Calculated properties

Formula & Symmetry & Case & Method & Remark & Result \\
\hline
amorphous indium gallium oxide with an atomic In:Ga ratio of 2:1 & - & O atom (neighbours Ga at 1.93 Å (which has 4 O), In at 2.10 Å (6 O), In at 2.17 Å (6 O), In at 2.34 Å (7 O)), quenched sample no. 4, free of defects, convolved with a 1 eV broadening function, energies calibrated on the observed peak of ZnO & r²SCAN with a full core hole & such values missed their lab check; a learned potential made the glass & onset of the O K-edge absorption (where the cross-section reaches 0.25 Mb) 532.35 eV; centroid of the O K-edge absorption (over 528 to 548 eV) 538.56 eV; peak energy of the O K-edge absorption (1st of 2 peaks) 534.0 eV; peak energy of the O K-edge absorption (2nd of 2 peaks) 538.1 eV \\
clean Cu(100) surface & - & O atom (bonded to N) of intact adsorbed NO, adsorbate coverage of 0.99 per nm² & RPBE ΔSCF on r²SCAN+rVV10 geometries & not checked against measurements & core-level O 1s binding-energy shift (relative to O bonded to 2 H in gaseous H2O, after adding the adsorbate-free surface's work function) -5.40 eV \\
amorphous indium gallium oxide with an atomic In:Ga ratio of 3:1 & - & O atom (bonded to 2 In and 1 Ga; 2.37 Å from the defect) at interstitial H (charge -1; as H on metal; nearest metals Ga at 1.7 Å, In at 2.0 Å, Ga at 2.6 Å, In at 3.6 Å and Ga at 3.7 Å) & DFT-r2SCAN & not checked against measurements; a learned potential made the glass; usually not the lowest form at this charge; without the cell's charged background, about 0.2 eV higher per unit of positive charge; with the core hole its sign may differ & initial-state O 1s binding-energy shift (relative to its element's mean in the defect-free film) -0.13 eV; initial-state O 1s binding-energy shift (relative to the same atom without the defect) -0.18 eV \\
otherwise H-terminated Si(110) & - & reaction GeH4(g) → GeH3* + H* (dissociative adsorption) at two top atoms that face each other across a trough (bare Si and bare Si), surface cell area 1.25 nm² & HSE06-D3(BJ)//r²SCAN+rVV10 & not checked against measurements & adsorption energy before reaction (negative if bound) -0.25 eV; reaction energy (from the separated reactants to the product) -2.65 eV \\
tetragonal SrTiO3(001) with TiO2 termination, initially bare, after uptake of 2.5 HCl/nm² & - & surface unit cell of 1.21 nm² & r²SCAN+rVV10 & - & shift of the vacuum level from the unmodified surface (against the potential deep in the slab) 1.31 eV \\
cubic Y2O3 & Ia-3 & N on O's site next to Si on Y's site, charge 0, on the Y site with 6 O at 2.25 to 2.33 Å, atom: N with 1 Si at 1.74 Å and 3 Y at 2.43 to 2.48 Å, part of the defect & PBEsol ΔSCF on r²SCAN geometries & such values missed their lab check & core-level N 1s binding-energy shift (relative to N on O's site at charge -1) 1.05 eV \\
GaN & - & Sn_Ga-Ca_Ga complex, charge +1, spin 1/2, about C1 symmetry, nucleus: Sn with 4 N at 2.00 to 2.05 Å, part of the defect, 4.9 Å from the atom with the most spin & DD-PBE0 on HSE06 geometries & - & net spin on the atom (in its Voronoi cell) 0.000 electrons \\
hydroxylated alpha-phase Al2O3 (0001) with 15.3 × 10¹⁴ bridging OH groups per cm² & - & Si atom (in SiH; bonded to H, and to 3 O of the surface) of the adsorbed product of the step O-H* + (O)2SiHCl* → (O)3SiH* + HCl (earlier: SiHCl3 binds at O-H and loses Cl as HCl, then the grafted group loses Cl as HCl to another O-H), adsorbate coverage of 0.73 per nm² & HSE06 ΔSCF on r²SCAN+rVV10 geometries & not checked against measurements; the product may have lower forms & core-level Si 2p3/2 binding-energy shift (relative to Si bonded to H and 3 Cl in gaseous SiHCl3) -3.86 eV \\
HfSiO4 & I41/amd & Mn on Hf's site, charge 0, spin 3/2, about C2v symmetry, nucleus: Mn with 6 O at 1.91 to 2.11 Å, part of the defect and with the most spin & DFT-HSE06 & not checked against measurements & quadrupole coupling eQVzz/h of ⁵⁵Mn -32.5 MHz; field-gradient asymmetry η 0.66 \\
V_O near the SiO2/Al0.25Ga0.75N interface on the polar faces of Al0.25Ga0.75N & - & 3.0 Å into the amorphous SiO2 from interface 1, the metal face, (0001), of Al0.25Ga0.75N against SiO2, total charge 0, reaction: Si-Si + H2O → Si-OH + H-Si & r²SCAN + harmonic transition-state theory & one path at one site in one model; may include a change elsewhere in the stack; only H's modes are counted; no tunnelling; not checked against measurements & kinetic isotope effect on the forward rate, hydrogen over deuterium (at 125 °C) 3.7; kinetic isotope effect on the forward rate, hydrogen over deuterium (at 400 °C) 2.3; kinetic isotope effect on the reverse rate, hydrogen over deuterium (at 125 °C) 2.2; kinetic isotope effect on the reverse rate, hydrogen over deuterium (at 400 °C) 1.7 \\
β-Ga2O3 & - & Sn_Ga-Be_Ga complex, charge +1, spin 1/2, on the Ga site with 4 O at a mean 1.84 Å and the Ga site with 6 O at a mean 2.00 Å, about Cs symmetry, nucleus: Ga with 6 O at 1.94 to 2.09 Å, 4.18 Å from the atom with the most spin, mean of 2 alike & DFT-HSE06 & the isotropic part lacks core polarization & isotropic ⁶⁹Ga hyperfine coupling a -3.27 MHz; axial ⁶⁹Ga hyperfine coupling b (A∥ = a + 2b) 0.22 MHz \\
a shorted capacitor of wurtzite ZnO (0001) between Ta(110) electrodes & - & 8 cation planes thick, bcc Ta strained to fit the film, single domain, planes counted from the interface that the polarization points away from & r²SCAN+rVV10 & not checked against measurements; an electrode reconstructed; an interface reacted & mean cation Bader charge in cation plane 1 0.43 e; mean cation Bader charge in cation plane 2 1.25 e; mean cation Bader charge in cation plane 3 1.26 e; mean cation Bader charge in cation plane 4 1.26 e; mean cation Bader charge in cation plane 5 1.26 e; mean cation Bader charge in cation plane 6 1.26 e \\
a shorted capacitor of polar (Pca21) Hf0.5Zr0.5O2 (111) between Ir(111) electrodes & - & 6 cation planes thick, ordered alloy, fcc Ir strained to fit the film, abrupt single-domain model, polarization counted from cubic fluorite, with 1/2 H added for each outermost cation at its top interface, polarized away from the top interface & TASK on r²SCAN+rVV10 geometries & not checked against measurements & out-of-plane electric field in the film (negative if it opposes the polarization) 0.4 MV/cm \\
amorphous indium zinc oxide with an atomic In:Zn ratio of 1:5 & - & O atom (bonded to 1 In and 3 Zn; 2.72 Å from the defect) at an O vacancy holding one H (charge -1; as H on metal; the missing O was bonded to 2 In and 2 Zn; nearest metals Zn at 1.8 Å, Zn at 2.0 Å, In at 2.3 Å, In at 2.7 Å and Zn at 3.4 Å) & HSE06 on r²SCAN geometries & such values missed their lab check; a learned potential made the glass; it may ionize in a larger cell; metals trap two of the electrons, and in HSE06 such forms are almost never as stable as charge +1 & quadrupole coupling C_Q of ¹⁷O 2.69 MHz \\
rhombohedral Bi2Se3 & - & F_i center & DFT-HSE06 & - & distance from the F atom to its nearest neighbour, Bi (charge +1) 2.25 Å; distance from the F atom to its nearest neighbour, Bi (charge -1) 2.33 Å \\
IrAl & Pm-3m & Ar interstitial migration, at the top of the highest barrier on the 3D diffusion pathway, 4 Al and 2 Ir neighboring Ar & DFT-r2SCAN & the real crystal is probably full of vacancies, unlike this ideal one & Bader charge of Ar -0.47 e; Bader volume of Ar 12.8 Å³ \\
a shorted capacitor of wurtzite AlN (0001) between Nb(111) electrodes & - & 8 cation planes thick, bcc Nb strained to fit the film, abrupt single-domain model & TASK on r²SCAN+rVV10 geometries & the same calculation in r2SCAN+rVV10 missed its lab check; an electrode reconstructed; includes any change in the interface's bonding & change in the electron barrier on polarization switching (pointing away from the electrode minus toward it) -0.28 eV \\
gas-phase dissociative ionization e⁻ + Cr(CO)4(NCMe) → Cr(CO)4⁺ + MeCN + 2 e⁻ & - & NCMe: acetonitrile & ωB97M-V//ωB97X-D3(BJ) & not checked against measurements; far from the other functionals; a ground state's spin is unsure & thermochemical threshold energy at 0 K 7.55 eV \\
the aqueous cleavage of the Si-O bond of SiF3-OTi(OH)3 (a cluster model of a silicate of Ti) by HF & - & 3 further explicit waters, etchant at 1 mol/L, associative path & PBE0-D3(BJ)/SMD//B3LYP-D4 & this method missed its lab check; includes the metal's uptake of water; the metal may hold too few waters; forms with a further bridge, which can be much lower, were left out & Gibbs energy of the third intermediate relative to the separated reactants (adduct, 25 °C) 3.9 kJ/mol; Gibbs energy of the fourth intermediate relative to the separated reactants (adduct, 25 °C) 17.2 kJ/mol; Gibbs energy of the fifth transition state relative to the separated reactants (Si-O breaks, 25 °C) 28.7 kJ/mol; Gibbs energy of the product complex relative to the separated reactants (25 °C) 4.5 kJ/mol \\
thermal ALD of TiSi2 on Si/Ti-terminated C54-TiSi2(131) (axes a < b < c) from TiF4, then SiH3Cl & - & doses: 10 Pa for 2 s then 100 Pa for 10 s, with 5 s purges & a mean-field microkinetic model on optB88-vdW//rev-vdW-DF2 (worse than guessing on published processes) & this model missed its lab check; some by-products' volatility is assumed; saturation is unsure, as dense layers rebuild the surface; self-limited growth; the outcome rests on a by-product's vapour pressure, which is very unsure & net Si growth per cycle (400 °C) 0.58 atoms/nm²; net Ti growth per cycle (400 °C) 0.29 atoms/nm² \\
monoclinic HfO2 & P21/c & C on O's site next to Nb on Hf's site, charge -2, spin 1/2, on the O site with 4 Hf at a mean 2.20 Å, about C1 symmetry, nucleus: Hf with 7 O at 2.05 to 2.27 Å, 3.43 Å from the atom with the most spin & DFT-HSE06 & hardly checked against measurements for such a metal; the isotropic part lacks core polarization & principal ¹⁷⁷Hf hyperfine value (smallest in size) 9.46 MHz; principal ¹⁷⁷Hf hyperfine value (middle in size) 10.0 MHz; principal ¹⁷⁷Hf hyperfine value (largest in size) 10.2 MHz \\
amorphous gallium zinc oxide with an atomic Ga:Zn ratio of 1:5 & - & O atom (bonded to 1 Ga and 3 Zn; 3.78 Å from the defect) at interstitial H (charge +1; as a hydroxyl; nearest metals Zn at 2.4 Å, Zn at 2.6 Å, Zn at 3.1 Å, Ga at 3.1 Å and Zn at 3.1 Å) & LAK on r²SCAN geometries & such values missed their lab check; a learned potential made the glass & quadrupole coupling C_Q of ¹⁷O -3.04 MHz \\
elementary step CH3OH(ad) → CH3O(ad) + H(ad) on acac-modified Rh(111) (ligand density 1.9 nm⁻²) & - & 1.57 nm² cell, acac: acetylacetonate & optB88-vdW//rev-vdW-DF2 & the same calculation in rev-vdW-DF2 missed its lab check on clean surfaces' barriers; the barrier may be too high, as the path starts above the reactants' lowest state & activation barrier from the adsorbed reactant 1.15 eV; reverse activation barrier from the separately adsorbed products 0.93 eV \\
polar Pca2₁ Hf0.5Zr0.5O2 containing Ba on 6.25% of cation sites together with compensating O-site vacancies on 3.12% of O sites & - & (111) film with εxx = εyy = 0% in the film plane, one quasirandom Hf15Zr15Ba2O62 supercell, monodomain, index 1 for the long axis, index 3 for the polarization direction relative to fluorite & DFT-PBEsol & not checked against measurements & piezoelectric constant e33 -1.53 C/m²; piezoelectric constant e31 -1.48 C/m²; piezoelectric constant e32 -1.94 C/m²; piezoelectric constant e15 -0.32 C/m²; piezoelectric constant e24 0.53 C/m² \\
SiO2 & - & recoiling Si atom, α-quartz structure, bonded to 4 O, 180-atom cell at 0 K, kicked about 3° off [0001], 42° from pointing at a bonded neighbour, on a line that passes 0.9 Å from the O atom 4.3 Å ahead & r²SCAN molecular dynamics & this method missed its lab check in oxides; a lower window of damage may have been missed & threshold displacement energy (for any lasting damage) 44.8 eV; threshold displacement energy (for a Frenkel pair, not necessarily of the struck atom) 44.8 eV \\
wurtzite Zn0.67Mg0.33O doped with La (4.17% of cation sites), charge-compensated by cation vacancies (2.08% of cation sites) & - & stress-free, Zn29Mg16La2O48 SQS supercell, one configuration, monodomain & DFT-r2SCAN & not checked against measurements & piezoelectric constant e33 1.55 C/m²; piezoelectric constant e31 -0.43 C/m²; piezoelectric constant e15 -0.40 C/m²; piezoelectric constant e31,f of a clamped film -1.27 C/m² \\
amorphous 5:1:3 indium-gallium-zinc oxide & - & metal with a share of the trapped electrons at interstitial H (charge -1; with two electrons trapped on metals) & HSE06 on r²SCAN geometries & such values missed their lab check, which had only other elements; a learned potential made the glass; most sites may ionize in a larger cell; some sites aren't minima in HSE06; most sites include a lasting rearrangement of the glass; most sites are probably less stable than at charge +1 & size of the quadrupole coupling C_Q of ¹¹⁵In (mean over 32 sites where that is In) 250 MHz; size of the quadrupole coupling C_Q of ¹¹⁵In (lowest of 32 sites where that is In) 77 MHz; size of the quadrupole coupling C_Q of ¹¹⁵In (highest of 32 sites where that is In) 453 MHz; scatter (1σ) of the size of the quadrupole coupling C_Q of ¹¹⁵In (over 32 sites where that is In) 88 MHz; size of the quadrupole coupling C_Q of ¹¹⁵In (mean over the 8 sites where it's bonded to 3 O) 333 MHz; size of the quadrupole coupling C_Q of ¹¹⁵In (mean over the 17 sites where it's bonded to 4 O) 225 MHz \\
SiH3 adsorbed on Ni-terminated δ-Ni2Si(100) (axes b < a < c) precovered with 5.7 CO per nm² & - & 1.05 nm² cell & optB88-vdW//rev-vdW-DF2 & the same calculation in rev-vdW-DF2 missed its lab check on clean surfaces; the layer rearranges into a higher form than its reference, and a lower one may exist & formation energy (against SiH4(g) and H2(g)) -1.07 eV; change in adsorption energy from the clean surface (positive if weaker) 0.57 eV \\
Bi3SbTe6 & R-3m & B_Te center, ordered compound, not a random alloy, Wyckoff site 3a, 6 × Bi at d_avg = 3.26 Å, Δμi = 0 for every element i (relative to the pure element) & DFT-HSE06 & an unsure finite-size correction; not checked against measurements & formation energy with Fermi level in mid gap 3.88 eV; most stable charge with Fermi level in mid gap 5 e; formation energy with Fermi level at valence band top (charge +5) 2.08 eV \\
near-interfacial Cu_i defect in an a-SiO2/a-InGaZnO4 stack & - & 0.2 Å inside a-InGaZnO4 from interface 2, O coordination number 4 (q = +3) and 2 (q = +1) & DFT-HSE06 & one site in one model & net spin moment (charge state +1) 0.00 μB; length of the Cu atom's shortest bond, to O (charge state +1) 1.847 Å; intrinsic atomic orbital (IAO) charge of the Cu atom (charge state +1) 0.75 e \\
GaAs & - & Ti_Ga center, q = -1, 2 unpaired spins, without phonon-carrier scattering & r²SCAN + T-matrix and Boltzmann transport & this method missed its lab check on dopants that give free carriers; the defect's scattering is probably a little low; leaves out scattering by the defect's spin or reorientation & lattice thermal conductivity at 300 K (1e17 defects/cm³) 42.5 W/(m K); lattice thermal conductivity at 300 K (1e18 defects/cm³) 42.3 W/(m K); lattice thermal conductivity at 300 K (1e19 defects/cm³) 40.1 W/(m K); lattice thermal conductivity at 300 K (1e20 defects/cm³) 29.3 W/(m K); lattice thermal conductivity at 300 K (1e21 defects/cm³) 13.4 W/(m K) \\
Ge(110) with a full layer of F, one on each top Ge atom & - & etch step (*Ge)(*GeF)2GeF + NH3(g) → (*Ge)(*GeF)2Ge(NH2) + HF(g) (NH3 replacing F), surface unit cell of 1.36 nm² & HSE06-D3(BJ)//r²SCAN+rVV10 & r2SCAN+rVV10 missed its lab check on barriers & activation barrier (from the adsorbed state) 0.66 eV; transition-state energy (relative to the separated reactants) -0.24 eV; reverse barrier (from an intermediate) 0.28 eV; overall barrier (largest rise from any state to a later one, desorption included) 0.95 eV \\